First-principles data

GFN1-xTB (tight binding) predicts that 2H-SiC (P63mc) has a structural energy difference relative to the P3m1 form of 24.12 meV per atom.